Computed values

HSE06 predicts that the PbYbZn (10-10) surface (#186) (thickness t = 16.3 Å) (remark: doubtful: it includes the strain energy of another functional's geometry) has a surface energy of 1.02 J/m².

PET-MAD-S 1.6 (machine-learned potential) gives the Ag2GeK2S4 (001) surface (#70) (thickness t = 20.7 Å) a surface energy of 0.24 J/m².